Simulation summary

When ordered In₀.₂Ga₀.₈As in I4̄m2 (under biaxial strain of -2% in the (110) plane) is calculated with DFT (PBEsol) (remark: doubtful: the gap is so narrow that the bands may be inverted), the hole eff. mass (directional harmonic avg.) is 0.042 m0. When Ge2 O8 Si1 Zr1 in C2/m is calculated with r2SCAN meta-GGA, the hole eff. mass (directional harmonic avg.) is 1.629 m0. We ran r2SCAN meta-GGA on Ge1 O6 Ti2 Zn1 in R3 (under biaxial strain of -2% in the (0001) plane) and found that its hole eff. mass (directional harmonic avg.) is 3.182 m0, its ΔE vs. the undeformed cell is 5.762 meV per atom and its mean in-plane stress σ∥ (positive = tensile) is -4.292 GPa. We ran DFT-LDA on Ge4SSe2Te in Pm (+1.5% uniaxial strain along [001]) (remark: doubtful) and found that its hole eff. mass (directional harmonic avg.) is 0.484 m0. When Al1 O3 Sc1 in R3c is calculated with DFT-LDA, the hole eff. mass (directional harmonic avg.) is 1.089 m0. We ran PBE+D3(BJ) on Bi1 F1 Li1 N1 in R3m and found that its hole eff. mass (directional harmonic avg.) is 1.363 m0. When ScPb2TaO6 in C2/m is calculated with DFT (PBEsol), the hole eff. mass (directional harmonic avg.) is 0.704 m0. When Ga1 O7 Sc1 Si2 in C2 is calculated with DFT-LDA, the hole eff. mass (directional harmonic avg.) is 2.109 m0. We ran r2SCAN meta-GGA on B1 Br3 Ca3 N2 in R32 (under biaxial strain of +1% in the (0001) plane) and found that its hole eff. mass (directional harmonic avg.) is 3.234 m0, its ΔE vs. the undeformed cell is 0.679 meV per atom and its mean in-plane stress σ∥ (positive = tensile) is 0.508 GPa. We ran RPBE on In1 N6 Sc2 Y3 in Cm ([100]–[010] shear strain: +4.5%) and found that its hole eff. mass (directional harmonic avg.) is 0.671 m0. When O2 Ti1 in P6₃/mmc is calculated with DFT (PBE) (remark: doubtful), the hole eff. mass (directional harmonic avg.) is 1.465 m0. Experiment gives O2 Ti1 (anatase, I41/amd) a hole mass of 0.8 m_e. When PbFCl-type BiOBr (+0.75% [100] uniaxial strain) is calculated with r2SCAN+D3(BJ) (remark: doubtful), the hole eff. mass (directional harmonic avg.) is 1.021 m0. When As1 Cl1 O4 Y4 in P2/m (+1% [010] uniaxial strain, lateral dimensions fixed) is calculated with DFT-LDA, the hole eff. mass (directional harmonic avg.) is 0.698 m0, the ΔE vs. the undeformed cell is 1.024 meV per atom and the tension-positive uniaxial stress is 2.004 GPa. We ran vdW-DF-cx on Al1 In2 N4 Sc1 in Cmmm (remark: doubtful) and found that its hole eff. mass (directional harmonic avg.) is 0.601 m0. When F6 Ge1 K1 Na1 in F4̄3m is calculated with r2SCAN meta-GGA (remark: doubtful), the hole eff. mass (directional harmonic avg.) is 4.591 m0. When Al1 As1 (-2.4% [001] uniaxial strain) is calculated with SCAN, the hole eff. mass (directional harmonic avg.) is 0.278 m0, the ΔE vs. the undeformed cell is 3.236 meV per atom and the tension-positive uniaxial stress is -1.823 GPa. When Th2N2Te in I4/mmm is calculated with mBJ, the hole eff. mass (directional harmonic avg.) is 0.430 m0. We ran DFT (PBE) on Ag1 Cl2 Na1 in P3̄m1 (remark: doubtful) and found that its hole eff. mass (directional harmonic avg.) is 1.542 m0. When B1 La1 N2 in P1̄ (under biaxial strain of -1.5% in the (010) plane) is calculated with DFT (PBEsol) (remark: doubtful), the hole eff. mass (directional harmonic avg.) is 1.464 m0. When A-La₂O₃ (-2% [0001] uniaxial strain) is calculated with r2SCAN+D3(BJ) (remark: doubtful), the hole eff. mass (directional harmonic avg.) is 1.880 m0. When Mo1 O9 W2 in Cmmm is calculated with DFT (PBE) (remark: doubtful), the hole eff. mass (directional harmonic avg.) is 1.944 m0. When Cd3 Hg1 S3 Se1 in Pm is calculated with PBE+D3, the hole eff. mass (directional harmonic avg.) is 0.214 m0. We ran DFT (PBEsol) on Pb2Zn2S3Se in P3m1 (on the lattice of Cd2Zn2S3Se) and found that its hole eff. mass (directional harmonic avg.) is 0.900 m0. We ran r2SCAN+D3(BJ) on ordered AlTe₀.₅Se₀.₅ in P3m1 and found that its hole eff. mass (directional harmonic avg.) is 0.437 m0, its polycrystalline shear modulus in the Voigt-Reuss-Hill approximation is 16.65 GPa, its isotropic Young's modulus in the Voigt–Reuss–Hill (VRH) scheme is 41.51 GPa, its c11 is 87.15 GPa and its c12 is 23.29 GPa.